DFT results

## a-HfO2 slab with 6.7 surface OH per nm², GeCl4 adsorbed, 1.19 nm² cell, gas at 10 Pa
transition-state theory on HSE06-D3(BJ)//r²SCAN+rVV10 results
remark: not checked against measurements; one patch of a glass that a learned potential made
log10 of the equilibrium fractional coverage by the intact molecule, ignoring reactions (250 °C): -1.0

## clean (0001) facet of Ru, tris(acetylacetonato)iridium adsorbed, 1.57 nm² cell, gas at 10 Pa
transition-state theory on r²SCAN+rVV10 results
remark: crowded by its periodic images; the adsorbed molecule has a nearly broken bond
log10 of the equilibrium fractional coverage by the intact molecule, ignoring reactions (250 °C): 0.0